Simulation summary

crystal; symmetry; case; functional; remark; result
ZrCoNiZn; F222; +3% biaxial strain in the (110) plane, other dimensions held; GGA-PBEsol; doubtful: it relaxed to a cell whose proportions differ from the given one's by over 8%; "density of states within about 0.2 eV of the Fermi level 0.783 states/eV per atom; mean Fermi velocity 3.140 10⁵ m/s; energy relative to the unstrained cell 23.58 meV/atom; mean in-plane stress, positive in tension 9.103 GPa"
Ta₃Ti₂W₃; Immm, orthorhombic; -; GGA-PBEsol; -; lowest optical phonon at the zone centre (negative if imaginary) 72.89 cm⁻¹
C₁₄H₁₂N₂O₄; P-1, triclinic; (001)-plane biaxial strain: +0.8%; DD-RSH-CAM; -; computed smallest direct gap 5.862 eV
Ag₂Al₅Ta; I4/mmm, tetragonal; -; GGA-PBEsol; -; "density of states within about 0.2 eV of the Fermi level 0.320 states/eV per atom; shear modulus (Hill average) 55.68 GPa; Young's modulus (Hill average) 142.6 GPa; elastic constant C11 182.6 GPa; elastic constant C12 103.6 GPa; elastic constant C13 76.00 GPa"
CsF₆HgIn; P312, trigonal; -; GGA-PBEsol; -; mean electron effective mass 0.73 m_e
Pb₂SSe₂Sn; P-3m1, trigonal; -; AM05; -; formation energy -0.57 eV/atom
HfTi2Ta2N5; R-3m; -; PET-OMat-S (machine-learned potential); -; lowest optical phonon at the zone centre (negative if imaginary) 76.78 cm⁻¹
NbRu₃VW; P4mm, tetragonal; -; r²SCAN; -; formation energy -0.15 eV/atom
Ti2MnIr2PdAl2; P-4m2; -; MACE-MPA-0 (machine-learned potential); -; lowest optical phonon at the zone centre (negative if imaginary) 91.77 cm⁻¹
MoSe₄Te₄W₃; Cm, monoclinic; uniaxial ε_[100] = +2%, ε⊥ = 0; r2SCAN+D3(BJ); doubtful; mean electron effective mass 0.54 m_e
BaIn₄Sb₂; C2/m, monoclinic; -; PET-OMAD-S (machine-learned potential); -; formation energy -0.29 eV/atom
Ir₄N; Pm-3m, cubic; -; MACE-MPA-0 (machine-learned potential); -; volume 12.8 Å³/atom